GGA-PBEsol run on hexagonal AgAsBe (P63/mmc) (remark: without LO-TO splitting) finished: highest phonon wavenumber at q = 0 (without LO–TO splitting) = 586 cm⁻¹
PET-OMat-S (machine-learned potential) run on trigonal Mo3N6WZr2 (P312) (remark: without LO-TO splitting) finished: highest phonon wavenumber at q = 0 (without LO–TO splitting) = 554 cm⁻¹
GGA-PBEsol run on rhombohedral Br3Cs (R-3m) (remark: without LO-TO splitting) finished: highest phonon wavenumber at q = 0 (without LO–TO splitting) = 183 cm⁻¹
GGA-PBEsol run on Cd2Zn3S2Te3 (R3m), +1.6% biaxial strain in the (0001) plane (remark: without LO-TO splitting) finished: highest phonon wavenumber at q = 0 (without LO–TO splitting) = 308 cm⁻¹